Simulation summary

a-Si3N4 with 4.3 NH2/nm² and 4.3 NH/nm², etch step (*N)SiF3 + HF(g) + HF(g) → *NH + HF(g) + SiF4(g) (HF breaking the last Si-N back bond, with a second HF as the proton's relay; once the site has reacted with 2 HF; the site also has a dative bond to *NH2), Si site with initial bond lengths Si–F 1.61, 1.61 and 1.63 Å, Si–N 1.73 and 2.15 Å, cleavage of the 1.73 Å bond, 1.16 nm² surface cell by r2SCAN+rVV10 (remark: its edge-sharing tetrahedra may be unusually reactive; one patch of a glass that a learned potential made; one site of one small amorphous model; the surface is metastable, as it has a lower form) → d(N–H) of the new bond in the product 1.02 Å